{"formula": "diamond (carbon)", "case": "Al in an interstitial position (Alᵢ)", "xc": "r2SCAN meta-GGA", "Bader charge of the Al atom (defect charge +3) [e]": 2.53, "Bader charge of the Al atom (defect charge +2) [e]": 2.52, "Bader charge of the Al atom (defect charge +1) [e]": 2.51, "Bader charge of the Al atom (defect charge 0) [e]": 2.48, "Bader charge of the Al atom (defect charge -1) [e]": 2.48, "Bader charge of the Al atom (defect charge -2) [e]": 2.48}
{"formula": "gas-phase reaction La(OtBu)3 → La(OH)(OtBu)2 + Me2C=CH2", "xc": "ωB97M-V//PBE0-D3(BJ)", "remark": "not checked against measurements", "activation enthalpy at 298 K (one step) [kJ/mol]": 269.7, "Gibbs energy of activation at 298 K and 1 bar (one step) [kJ/mol]": 268, "Gibbs energy of activation at 500 K and 1 bar (one step) [kJ/mol]": 268, "Gibbs energy of activation at 700 K and 1 bar (one step) [kJ/mol]": 267}